First-principles data

SCAN run on CoPt2RuSi4 (No. 6) finished: density of states within about 0.2 eV of the Fermi level = 0.172 states/eV per atom, spin polarisation near the Fermi level = 21.65 %, largest spin moment on one atom = 0.273 μB
PET-OMAD-S (machine-learned potential) run on Ge3SiO8 (No. 65), +1.5% biaxial strain in the (001) plane finished: energy relative to the unstrained cell = 4.608 meV/atom, mean in-plane stress, positive in tension = 5.244 GPa
DFT (LDA) run on 3R-NbS2 (R3m) finished: volume = 18.0 Å³ per atom
PBE0@PBE run on AuAsSn2O6 (No. 25) finished: theoretical smallest direct gap = 2.368 eV
AM05 run on GaAl2Sb3 (Imm2), +2% uniaxial strain along [010], other dimensions held finished: hole mass (harmonic mean over directions) = 0.101 m_e
SevenNet-l3i5 (machine-learned potential) run on titanium ditelluride, 2D form finished: formation energy = -0.73 eV per atom
DFT (LDA) run on delafossite copper aluminum oxide (No. 166) finished: theoretical smallest direct gap = 2.646 eV
SevenNet-0 (machine-learned potential) run on CaHgC2O6 (No. 148) finished: shear modulus (Hill average) = 14.08 GPa, Young's modulus (Hill average) = 39.79 GPa, elastic constant C11 = 122.5 GPa, elastic constant C12 = 91.72 GPa, elastic constant C13 = 58.64 GPa, elastic constant C33 = 74.24 GPa
DFT (r2SCAN) run on In5GaSe6, 2D form, -0.75% biaxial strain in its plane finished: mean electron effective mass = 0.20 electron masses
DFT (PBEsol) run on HfVN2 (No. 123) (remark: without LO-TO splitting) finished: highest zone-center phonon frequency = 578 cm⁻¹
DFT (r2SCAN) run on Ti2CSi (No. 59), at 3 GPa finished: density of states within about 0.2 eV of the Fermi level = 0.329 states/eV per atom
HSE06@PBE run on LaBiAl2O6 (No. 121) finished: theoretical band gap = 3.91 eV